- Si(OH)(OtBu)3 adsorbed on α-cristobalite SiO2(101) with 4.9 single silanols per nm², coverage 0.61 per nm², intact: r²SCAN+rVV10 (remark: this method missed its lab check) E$_{ad}$ (negative values indicate attraction to the surface) -1.54 eV
- HfF$_{4}$ adsorbed on TiN(111) terminated by a complete O layer on the sites of the next N layer, coverage 1.08 per nm², intact: vdW-DF2 (remark: not checked against measurements; partly dissociated, with a bond stretched by over 18%; an idealized termination; at best metastable, as a reacted form is lower in r2SCAN+rVV10; a bond of the surface opens) E$_{ad}$ (negative values indicate attraction to the surface) -1.47 eV
- Ru(EtCp)2 adsorbed on bare α-Al2O3(0001), coverage 0.73 per nm², intact: rev-vdW-DF2//r²SCAN+rVV10 (remark: not checked against measurements) E$_{ad}$ (negative values indicate attraction to the surface) -1.49 eV
- Zr(NMe2)4 adsorbed on Si(111), with one H on each top Si atom, coverage 0.87 per nm², intact: HSE06-D3//r²SCAN+rVV10 (remark: not checked against measurements) E$_{ad}$ (negative values indicate attraction to the surface) -0.78 eV
- HfBr$_{4}$ adsorbed at the hydroxylated (001) surface of anatase TiO$_{2}$, with a terminal OH density of 4.7 nm⁻², coverage 0.78 per nm², intact: RPBE-D3//r²SCAN+rVV10 (remark: not checked against measurements; distant slab atoms move, so it may depend on the cell's size; the real surface's reconstruction is left out) E$_{ad}$ (negative values indicate attraction to the surface) -0.31 eV
- RhCp(CO)2 adsorbed on Rh(111) precovered with 5.7 NH per nm², 1.57 nm² cell: r²SCAN+rVV10//rev-vdW-DF2 (remark: the same calculation in rev-vdW-DF2 missed its lab check on clean surfaces; the slab's lower magnetic state isn't used) adsorption energy, with more negative values meaning stronger binding -2.93 eV
- Ru(cymene)(chd) adsorbed on Ru(10-15) precovered with 5.9 O per nm², 1.69 nm² cell, chd: 1,3-cyclohexadiene, cymene: p-cymene: RPBE//rev-vdW-DF2 (remark: the same calculation in rev-vdW-DF2 missed its lab check on clean surfaces; the layer rearranges into a higher form than its reference, and a lower one may exist; an adsorbed state may be short-lived; it may split as it lands; the search may have missed a lower arrangement of the layer) adsorption energy, with more negative values meaning stronger binding 1.02 eV, adsorption energy penalty vs. the clean surface (positive = weaker binding) 3.07 eV
- SiH3N(CH3)2 adsorbed on Si-terminated tetragonal MoSi2(112): rev-vdW-DF2 (remark: this method missed its lab check) adsorption energy, with more negative values meaning stronger binding -1.28 eV, ΔE$_{f}$ [CH$_{4}$(g)/NH$_{3}$(g)/SiH$_{4}$(g)/H$_{2}$(g) reference] 0.34 eV
- Si$_{2}$Cl$_{6}$ on AlN(0001) with 75% of top Al sites capped by NH$_{2}$ and 25% by NH$_{3}$, coverage 1.00 per nm², intact: ωB97M-V//r²SCAN+rVV10 (remark: not checked against measurements; the slab has an unscreened polarization field; at best metastable, as a reacted form is lower in r2SCAN+rVV10) E$_{ad}$ (negative values indicate attraction to the surface) -0.60 eV
- NH$_{3}$ adsorbed on hydroxylated monoclinic HfO$_{2}$($\bar{1}$11) with 2.3 × 10¹⁴ terminal and 2.3 × 10¹⁴ bridging OH per cm², coverage 0.76 per nm², intact: HSE06-D3//r²SCAN+rVV10 (remark: not checked against measurements) E$_{ad}$ (negative values indicate attraction to the surface) -1.44 eV
- Ti(OiPr)4 adsorbed on amorphous Si3N4 with 4.3 NH2 and 4.3 NH per nm², coverage 0.43 per nm², intact: RPBE-D3//r²SCAN+rVV10 (remark: not checked against measurements; partly dissociated, with a bond stretched by over 18%; one small patch, and a learned potential made the glass; the surface is metastable, as it has a lower form; a bond of the surface opens) E$_{ad}$ (negative values indicate attraction to the surface) -1.44 eV
- RuO$_{4}$/Mo(110), clean surface, coverage 0.89 per nm², intact: rev-vdW-DF2 (remark: the same calculation in r2SCAN+rVV10 missed its lab check; partly dissociated, with a bond stretched by over 18%; at best metastable, as a reacted form is lower in r2SCAN+rVV10) E$_{ad}$ (negative values indicate attraction to the surface) -7.30 eV